Computed values

Task: estimate the r2SCAN result for HgZnSe$_4$C$_4$N$_4$ (#82) (remark: without LO-TO splitting).
Answer: highest optical phonon frequency at Γ 2212 cm-1

Q: What does r2SCAN give for potassium lutetium tetrafluoride (#63) (remark: without LO-TO splitting)?
A: The highest optical phonon frequency at Γ is 546 cm-1.